[r2SCAN] Al₃Pd₂PtZr₃ [P-62m, No. 189]: calculated band gap = 0.00 eV
[r2SCAN] silver aluminum sulfide [R-3m, No. 166], biaxially strained by +1% in the (0001) plane: calculated band gap = 2.21 eV [experimental value: unstrained AgAlS2 (chalcopyrite, I-42d): band gap 3.13 eV]
[HSE06] WCdBa₂O₆ [I4/m, No. 87]: calculated band gap = 4.71 eV
[HSE06] ScZrZn [P4/nmm], on the lattice of ScZrAl: calculated band gap = 0.00 eV